We ran r²SCAN+rVV10 on the etch step O3(g) → O (on 3 Mo) + O2 (near the surface, with no covalent bond to it) (O3 breaking its O-O bond) on monolayer MoS2, with one top S in 16 missing (in-plane supercell area: 1.40 nm2) (remark: not checked against measurements) and found that its E(product) − E(separated reactants) is -6.29 eV.
When one Ni atom on free-standing monolayer 1H-WS2 with two S vacancies, one in each face and as close as they can be (where it lands) is calculated with r²SCAN+rVV10 (remark: this method missed its lab check), the atom–sheet distance, measured from the sheet's mid-plane is 1.80 angstrom.
When self-trapped holes (a peroxide at charge +2) in amorphous In-Zn oxide (In:Zn = 1:1) (on atoms within a few Å of an O site at the top of the valence band, originally bonded to Zn at 2.00 Å, In at 2.09 Å, Zn at 2.09 Å, In at 2.17 Å) is calculated with HSE06 (relaxed in HSE06) (remark: a learned potential made the glass; not checked against measurements, and a related check on crystals missed; one site in one model), the (2+/0) defect level below the bottom of the conduction band is 0.91 eV, the (2+/1+) defect level below the bottom of the conduction band is 0.34 eV, the donor ionization energy (1+/0) is 1.49 eV, the (2+/0) defect level above the top of the valence band is 1.04 eV, the (2+/1+) defect level above the top of the valence band is 1.62 eV and the (1+/0) defect level above the top of the valence band is 0.47 eV.
When a substitutional Hf impurity at the Zn site (Hf$_\text{Zn}$) in cubic ZnTe in F$\bar{4}$3m, No. 216 is calculated with r²SCAN+rVV10 (remark: this charge state isn't settled), the Bader charge on Hf for defect charge state q = 0 is 1.33 e.
We ran r²SCAN+rVV10 with PBEsol's Born charges and ε∞ on perovskite SrTiO3 ((001) film clamped to the lattice of SrVO3, space group I4cm, pseudocubic axes a ≤ b, single domain at 0 K and fixed strain) (remark: this method missed its lab check; the cell is polar, so this may be a frozen ferroelectric's response; omits the quantum motion that keeps real SrTiO3 non-polar) and found that its large-signal out-of-plane permittivity over ±1 MV/cm is 61.6, its P$_{ind}$ normal to the film (E = 1 MV/cm, stiffer sense) is 4.26 μC/cm² and its energy stored per unit volume at a through-thickness field of 1 MV/cm of the stiffer polarity is 2.04 J/cm³.
We ran r²SCAN + transition-state theory with a kT/h prefactor on Si dangling bond back-bonded to two Si and one O near the HfO$_2$/Si(001) interface (0.6 Å into the Si from interface 2, the lower (001) face of Si against HfO2, total charge 0, reaction: Si-H + H′2 → Si-H′ + HH′) (remark: one path at one site in one model; the reactants have a lower arrangement; the same calculation in HSE06 missed its lab check) and found that its base-10 logarithm of the zero-point-corrected forward rate in s⁻¹ at 125 °C is -7.5 and its base-10 logarithm of the zero-point-corrected forward rate in s⁻¹ at 400 °C is 1.1.
When the reaction SiH2Cl* + H* → SiH2* + HCl(g) (elimination from an adsorbed fragment; the group's Cl leaves with the other site's H) at neighbouring atoms of two dimers in one row (Ge-SiH2Cl and Ge-H) on otherwise H-covered Ge(001)-2×1 (2.56 nm² cell) is calculated with r²SCAN+rVV10 (remark: not checked against measurements), the reaction energy to the separated products at the best site found is 1.89 eV.
When layered hexagonal (held flat) AlN with B on 4.17% of the cation sites (clamped to the wurtzite phase's (0001) plane at -1% biaxial strain, one quasi-random Al46B2N48 cell) is calculated with HSE06 on r²SCAN+rVV10 geometries (remark: not checked against measurements), the top of the valence band relative to that in the wurtzite film after aligning at the anion sites is 1.35 eV and the energy of the lowest unoccupied state measured from the wurtzite film's, with the anions as the common reference is 0.41 eV.